1. VOCl in Pmmn, geometry from r2SCAN+U with rVV10 dispersion: r²SCANh theoretical band-gap energy 2.30 eV [measured: band gap = 2.0 eV (bulk)]